Task: estimate the PET-OMat-S (machine-learned potential) result for Al1 As5 Ga2 In2 [I4̄m2, #119].
Answer: G_Hill 31.24 GPa, modulus of elasticity (Hill average) 78.94 GPa, elastic modulus C11 103.7 GPa, elastic modulus C12 21.98 GPa, elastic modulus C13 41.52 GPa and elastic modulus C33 83.40 GPa

Task: estimate the vdW-DF3-opt1 result for Hf1 Nb1 O6 Y1 [P3̄1c, #163].
Answer: G_Hill 75.05 GPa, modulus of elasticity (Hill average) 194.6 GPa, elastic modulus C11 317.2 GPa, elastic modulus C12 152.0 GPa and elastic modulus C13 106.4 GPa

Q: What does PET-OMAD-S (machine-learned potential) give for Bi1 Ca2 Mg1 N1 [P4/mmm, #123]?
A: The G_Hill is 50.98 GPa, the modulus of elasticity (Hill average) is 120.6 GPa, the maximum zone-centre phonon frequency ω_max of the modelled cell is 455.8 cm⁻¹, the polycrystalline Poisson's ratio ν (Hill average) is 0.183, the polycrystalline longitudinal sound velocity is 5.011 km s⁻¹ and the isotropic aggregate VS is 3.121 km s⁻¹.

Q: What does PET-MAD-S 1.6 (machine-learned potential) give for strontium trisulfide [Pc, #7]?
A: The G_Hill is 12.81 GPa, the modulus of elasticity (Hill average) is 34.23 GPa, the maximum zone-centre phonon frequency ω_max of the modelled cell is 473.4 cm⁻¹, the polycrystalline Poisson's ratio ν (Hill average) is 0.336, the polycrystalline longitudinal sound velocity is 4.140 km s⁻¹ and the isotropic aggregate VS is 2.058 km s⁻¹.

Task: estimate the SevenNet-0 (machine-learned potential) result for ScAgSe2 [P3m1].
Answer: G_Hill 11.32 GPa, modulus of elasticity (Hill average) 31.71 GPa, elastic modulus C11 75.52 GPa, elastic modulus C12 38.79 GPa, elastic modulus C13 42.40 GPa and elastic modulus C33 78.96 GPa

Task: estimate the PET-MAD-S 1.6 (machine-learned potential) result for Ca3Ag2Al [Cmmm].
Answer: G_Hill 21.65 GPa, modulus of elasticity (Hill average) 55.41 GPa, polycrystalline Poisson's ratio ν (Hill average) 0.280, polycrystalline longitudinal sound velocity 4.216 km s⁻¹, isotropic aggregate VS 2.331 km s⁻¹ and Debye temperature ΘD from the average sound velocity 263.7 K

Task: estimate the SevenNet-l3i5 (machine-learned potential) result for Hf3 Pd1 Ru2 [P4/mmm, #123].
Answer: G_Hill 24.09 GPa, modulus of elasticity (Hill average) 69.06 GPa, elastic modulus C11 196.7 GPa, elastic modulus C12 161.9 GPa, elastic modulus C13 159.0 GPa and elastic modulus C33 195.4 GPa

Q: What does PET-MAD-S 1.6 (machine-learned potential) give for Hf2Al [P-62m]?
A: The G_Hill is 46.40 GPa, the modulus of elasticity (Hill average) is 120.0 GPa, the elastic modulus C11 is 134.6 GPa, the elastic modulus C12 is 56.78 GPa, the elastic modulus C13 is 83.33 GPa and the elastic modulus C33 is 178.6 GPa.

Q: What does DFT (r2SCAN) give for Hg1 I1 O2 Sb1 [P2₁/m, #11]?
A: The G_Hill is 12.21 GPa, the modulus of elasticity (Hill average) is 30.36 GPa, the polycrystalline Poisson's ratio ν (Hill average) is 0.243, the polycrystalline longitudinal sound velocity is 2.340 km s⁻¹ and the isotropic aggregate VS is 1.363 km s⁻¹.

Q: What does PET-OMAD-S (machine-learned potential) give for Ba2 Cd1 O6 W1 [I4/m, #87]?
A: The G_Hill is 41.18 GPa, the modulus of elasticity (Hill average) is 111.4 GPa, the elastic modulus C11 is 192.2 GPa, the elastic modulus C12 is 84.11 GPa, the elastic modulus C13 is 95.74 GPa and the elastic modulus C33 is 202.1 GPa.

Q: What does PET-OMat-S (machine-learned potential) give for Al1 As1 B3 Sb3 [Cm, #8]?
A: The G_Hill is 55.79 GPa, the modulus of elasticity (Hill average) is 136.7 GPa, the maximum zone-centre phonon frequency ω_max of the modelled cell is 592.9 cm⁻¹, the mixing energy relative to AlB₃As₄ and AlB₃Sb₄ in the Cm structure is 11.35 meV atom⁻¹, the polycrystalline Poisson's ratio ν (Hill average) is 0.225 and the empirical Vickers hardness estimate is 8.424 GPa.

Task: estimate the SevenNet-l3i5 (machine-learned potential) result for C1 Hf3 N2 [I4/mmm, #139].
Answer: G_Hill 140.3 GPa, modulus of elasticity (Hill average) 356.7 GPa, elastic modulus C11 443.4 GPa, elastic modulus C12 199.5 GPa, elastic modulus C13 146.9 GPa and elastic modulus C33 464.3 GPa

Q: What does PET-OMAD-S (machine-learned potential) give for Ti4CN3 [Pmmm]?
A: The G_Hill is 181.6 GPa, the modulus of elasticity (Hill average) is 447.5 GPa, the polycrystalline Poisson's ratio ν (Hill average) is 0.232, the polycrystalline longitudinal sound velocity is 9.806 km s⁻¹, the isotropic aggregate VS is 5.793 km s⁻¹ and the Debye temperature ΘD from the average sound velocity is 904.8 K.

Q: What does PET-OMat-S (machine-learned potential) give for B1 Ga1 P4 Sc2 [Pm, #6]?
A: The G_Hill is 41.19 GPa, the modulus of elasticity (Hill average) is 104.1 GPa, the polycrystalline Poisson's ratio ν (Hill average) is 0.264, the polycrystalline longitudinal sound velocity is 6.049 km s⁻¹, the isotropic aggregate VS is 3.426 km s⁻¹ and the Debye temperature ΘD from the average sound velocity is 437.6 K.

Q: What does SevenNet-l3i5 (machine-learned potential) give for Al3 Ir1 Ta2 [P6₃/mmc, #194]?
A: The G_Hill is 58.06 GPa, the modulus of elasticity (Hill average) is 157.6 GPa, the elastic modulus C11 is 259.0 GPa, the elastic modulus C12 is 141.2 GPa, the elastic modulus C13 is 143.8 GPa and the elastic modulus C33 is 283.6 GPa.

Task: estimate the DFT (r2SCAN) result for Ba1 Ca1 S2 [R3̄m, #166].
Answer: G_Hill 31.36 GPa, modulus of elasticity (Hill average) 78.18 GPa, elastic modulus C11 87.62 GPa, elastic modulus C12 28.99 GPa and elastic modulus C13 35.00 GPa

Task: estimate the MACE-MPA-0 (machine-learned potential) result for Cu1 Mg3 Ni2 Y6 [Cmmm, #65].
Answer: G_Hill 24.61 GPa, modulus of elasticity (Hill average) 63.60 GPa, maximum zone-centre phonon frequency ω_max of the modelled cell 204.3 cm⁻¹, mixing energy relative to MgY₂Cu and MgY₂Ni in the P4/mmm structure -0.968 meV atom⁻¹, polycrystalline Poisson's ratio ν (Hill average) 0.292 and polycrystalline longitudinal sound velocity 4.276 km s⁻¹

Task: estimate the DFT (PBEsol) result for Ga3 In1 N4 [Cm, #8].
Answer: G_Hill 87.50 GPa, modulus of elasticity (Hill average) 224.0 GPa, maximum zone-centre phonon frequency ω_max of the modelled cell 662.2 cm⁻¹, mixing energy relative to InN and GaN in the P63mc structure 50.72 meV atom⁻¹, polycrystalline Poisson's ratio ν (Hill average) 0.280 and empirical Vickers hardness estimate 13.21 GPa

Task: estimate the PET-OMat-S (machine-learned potential) result for Ge3 La1 Pt1 [I4mm, #107].
Answer: G_Hill 37.08 GPa, modulus of elasticity (Hill average) 97.93 GPa, elastic modulus C11 146.2 GPa, elastic modulus C12 67.24 GPa, elastic modulus C13 62.82 GPa and elastic modulus C33 141.3 GPa

Task: estimate the SevenNet-0 (machine-learned potential) result for C1 Sc2 Sn1 [R3̄m, #166].
Answer: G_Hill 34.38 GPa, modulus of elasticity (Hill average) 91.07 GPa, elastic modulus C11 132.3 GPa, elastic modulus C12 57.39 GPa, elastic modulus C13 60.24 GPa and elastic modulus C33 162.2 GPa

Task: estimate the SevenNet-l3i5 (machine-learned potential) result for B2 Ni2 Ti1 [I4/mmm, #139].
Answer: G_Hill 94.62 GPa, modulus of elasticity (Hill average) 246.3 GPa, elastic modulus C11 319.3 GPa, elastic modulus C12 164.5 GPa, elastic modulus C13 150.5 GPa and elastic modulus C33 294.2 GPa

Q: What does PET-OMAD-S (machine-learned potential) give for Ge3 O8 Ti1 [P2/m, #10]?
A: The G_Hill is 125.0 GPa, the modulus of elasticity (Hill average) is 316.3 GPa, the polycrystalline Poisson's ratio ν (Hill average) is 0.265, the polycrystalline longitudinal sound velocity is 8.319 km s⁻¹, the isotropic aggregate VS is 4.706 km s⁻¹ and the Debye temperature ΘD from the average sound velocity is 731.9 K.

Q: What does PET-MAD-S 1.6 (machine-learned potential) give for Ba1 S6 W2 [C2/m, #12]?
A: The G_Hill is 19.24 GPa, the modulus of elasticity (Hill average) is 51.58 GPa, the polycrystalline Poisson's ratio ν (Hill average) is 0.340, the polycrystalline longitudinal sound velocity is 3.960 km s⁻¹, the isotropic aggregate VS is 1.949 km s⁻¹ and the Debye temperature ΘD from the average sound velocity is 221.7 K.

Task: estimate the MACE-MPA-0 (machine-learned potential) result for Bi1 In4 Pd4 Sb3 [P4̄3m, #215].
Answer: G_Hill 17.29 GPa, modulus of elasticity (Hill average) 47.70 GPa, elastic modulus C11 98.44 GPa, elastic modulus C12 50.05 GPa, elastic modulus C44 13.77 GPa and polycrystalline Poisson's ratio ν (Hill average) 0.380